vacancy-compensated Ba-doped Pca2₁ ZrO2, Ba on 6.25% of cation sites and vacancies on 3.12% of O sites, one Zr30Ba2O62 quasi-random supercell as a single-domain (001) film, equibiaxial strain of 0%, Voigt axes set with 1 on the long axis and 3 on the polarization vector counted from the fluorite structure; PBEsol (remark: not checked against measurements); elastic stiffness C11 323 GPa; elastic stiffness C22 302 GPa; elastic stiffness C33 313 GPa; elastic stiffness C23 100 GPa; elastic stiffness C13 99 GPa; elastic stiffness C12 121 GPa